First-principles data

According to DFT-r2SCAN, an O atom (bonded to 2 Ga and 1 Zn; 3.77 Å from the defect) at interstitial H (charge -1; as a hydroxyl; nearest metals Ga at 2.5 Å, Zn at 2.5 Å, Zn at 2.5 Å, Ga at 3.0 Å and Ga at 3.0 Å) in amorphous Ga-Zn oxide (Ga:Zn = 2:1) (remark: not checked against measurements; a learned potential made the glass; metals trap two of the electrons; includes a lasting rearrangement of the glass; without the cell's charged background, about 0.2 eV higher per unit of positive charge; with the core hole its sign may differ) has an initial-state O 1s binding energy relative to the average for oxygen in the defect-free film of -0.12 eV and a ΔEB(O 1s, initial state) with respect to the same site in the defect-free cell of 0.06 eV.
At the DFT-r2SCAN level, an O atom (bonded to 1 Ga and 2 Zn; 3.57 Å from the defect) at an O vacancy holding one H (charge +1; as H on metal; the missing O was bonded to 2 Ga and 1 Zn; nearest metals Ga at 1.5 Å, Ga at 2.1 Å, Zn at 2.3 Å, Ga at 3.3 Å and Ga at 3.4 Å) in amorphous gallium zinc oxide with an atomic Ga:Zn ratio of 1:1 (remark: not checked against measurements; a learned potential made the glass; without the cell's charged background, about 0.2 eV higher per unit of positive charge; with the core hole its sign may differ) shows an initial-state O 1s binding energy relative to the average for oxygen in the defect-free film of -0.31 eV and a ΔEB(O 1s, initial state) with respect to the same site in the defect-free cell of -0.18 eV.
According to DFT-r2SCAN, an O atom (bonded to 3 Ga; 2.53 Å from the defect) at an O vacancy holding two H (charge +2; as one H on metal and a hydroxyl; the missing O was bonded to 2 Ga and 1 Zn; nearest metals Ga at 1.9 Å, Ga at 2.2 Å, Zn at 2.6 Å, Ga at 3.0 Å and Ga at 3.6 Å) in a-In–Ga–Zn–O with cation ratio In:Ga:Zn = 1:4:1 (remark: not checked against measurements; a learned potential made the glass; without the cell's charged background, about 0.2 eV higher per unit of positive charge; with the core hole its sign may differ) has an initial-state O 1s binding energy relative to the average for oxygen in the defect-free film of 0.71 eV and a ΔEB(O 1s, initial state) with respect to the same site in the defect-free cell of 0.22 eV.
At the DFT-r2SCAN level, an O atom (bonded to 1 In and 3 Ga; 3.78 Å from the defect) at interstitial H (charge +1; as a hydroxyl; nearest metals Ga at 2.3 Å, In at 2.4 Å, Ga at 2.5 Å, In at 2.7 Å and Ga at 2.8 Å) in amorphous indium gallium oxide with an atomic In:Ga ratio of 1:5 (remark: not checked against measurements; a learned potential made the glass; without the cell's charged background, about 0.2 eV higher per unit of positive charge; with the core hole its sign may differ) shows an initial-state O 1s binding energy relative to the average for oxygen in the defect-free film of 1.13 eV and a ΔEB(O 1s, initial state) with respect to the same site in the defect-free cell of 0.03 eV.
At the DFT-r2SCAN level, an O atom (bonded to 3 In; 3.42 Å from the defect) at interstitial H (charge -1; as a hydroxyl; nearest metals Ga at 2.4 Å, In at 2.7 Å, Ga at 2.8 Å, Ga at 3.0 Å and Ga at 3.0 Å) in a-In–Ga–Zn–O with cation ratio In:Ga:Zn = 3:2:1 (remark: not checked against measurements; a learned potential made the glass; metals trap two of the electrons, and in HSE06 such forms are almost never as stable as charge +1; without the cell's charged background, about 0.2 eV higher per unit of positive charge; with the core hole its sign may differ) shows an initial-state O 1s binding energy relative to the average for oxygen in the defect-free film of -0.20 eV and a ΔEB(O 1s, initial state) with respect to the same site in the defect-free cell of 0.02 eV.